Calculated properties

Q: What does r2SCAN give for CdZn2Se3 (space group Cc)?
A: The formation energy is -0.81 eV per atom.

Task: estimate the HSE06 result for SrCa₂Ga₄ (space group Immm) (+1.2% biaxial strain parallel to (001)).
Answer: density of states within about 0.2 eV of the Fermi level 0.414 states/eV per atom, energy relative to the unstrained cell 2.241 meV/atom and mean in-plane stress, positive in tension 1.095 GPa

Q: What does PBEsol give for SnSi₇ (space group Pmm2) (at a pressure of 0.5 GPa)?
A: The lowest optical phonon at the zone centre (negative if imaginary) is 72.87 cm⁻¹, the mean lattice thermal conductivity at 300 K is 34.58 W/(m K) and the mean lattice thermal conductivity at 300 K with a single isotope of each element is 37.00 W/(m K).

Task: estimate the HSE06 result for SrGaAlTe4 (space group P4/nbm).
Answer: volume 33.4 Å³ per atom

Q: What does B1WC give for davemaoite (CaSiO₃) (space group Pm-3m) (+1.5% biaxial strain parallel to (110))?
A: The calculated smallest direct gap is 6.394 eV, the energy relative to the unstrained cell is 6.689 meV/atom and the mean in-plane stress, positive in tension is 8.108 GPa.

Q: What does HSE06 give for SnHfSi₂O₈ (space group Cmm2)?
A: The calculated smallest direct gap is 4.675 eV, the hole mass (harmonic mean over directions) is 1.779 m_e, the shear modulus (Hill average) is 143.6 GPa, the Young's modulus (Hill average) is 360.9 GPa, the Poisson's ratio (Hill average) is 0.257 and the longitudinal speed of sound in a polycrystal is 8.081 km/s.

Task: estimate the MEAM (force field) result for PtCu3 (space group Pm-3m) (+1.2% biaxial strain in the (001) plane).
Answer: lowest optical phonon at the zone centre (negative if imaginary) 102.8 cm⁻¹

Q: What does r2SCAN give for SrCa3Ag6In2 (space group R3m)?
A: The lowest optical phonon at the zone centre (negative if imaginary) is 51.90 cm⁻¹.